Simulation summary

formula & symmetry & system & functional & remark & result & measured \\
\hline
BiGeSbSe$_4$ & I$\bar{4}$m2 & under 8 GPa pressure & DFT-PBEsol & - & change in cell volume -10.56 % & - \\
K$_2$O$_6$TaV & P4mm & - & DFT-PBE & - & atomic volume 14.9 Å3/atom & - \\
InGaS3 & C2/m & -0.5% biaxial strain in the (001) plane & DFT-PBEsol & - & elastic strain energy 0.579 meV/atom; mean biaxial stress (tension positive) -0.696 GPa & - \\
ordered CoGe$_{0.25}$Si$_{0.75}$ & R3 & under uniaxial strain of +1% in the [11$\bar{2}$0] direction & DFT-r2SCAN & - & calculated electronic band gap 0.00 eV & - \\
CoPdSi$_2$ & P2$_1$ & - & DFT-PBE & - & average DOS within approximately ±0.2 eV of the Fermi level 0.422 states/eV per atom & - \\
alpha-Sn & Fd-3m & - & revPBE & - & average DOS within approximately ±0.2 eV of the Fermi level 0.043 states/eV per atom & - \\
hexagonal SnTi$_3$ & - & - & DFT-r2SCAN & - & a-axis lattice constant 5.891 Å; c 4.752 Å; ρ$_{calc}$ 6.099 g/cc; mean nearest-neighbour distance 2.917 Å & a = 5.916, c = 4.764 Å (D0_19, Ni3Sn type), density = 6 g/cm³ \\
CaNiSi2O6 & C2/c & +2% uniaxial strain along [001] & DFT-r2SCAN & - & magnetic moment 0.20 Bohr magnetons per atom & - \\
C$_3$HfVW & P$\bar{3}$m1 & P$\bar{3}$m1 ordering, 33% unlike pairs & DFT-PBE & - & atomic volume 10.6 Å3/atom & - \\
B$_3$Ga$_2$N$_6$Y & P3m1 & - & PBE+D3(BJ) & doubtful & average DOS within approximately ±0.4 eV of the Fermi level 0.276 states/eV per atom & - \\
Ni$_4$O$_5$Zn & Immm & (001)-plane biaxial strain: +1% & SevenNet-0 (machine-learned potential) & - & elastic strain energy 1.617 meV/atom; mean biaxial stress (tension positive) 2.705 GPa & - \\
cubic SrSnO3 & Pm-3m & at 2.5 GPa & DFT-r2SCAN & - & electron effective mass m* 0.23 mₑ & - \\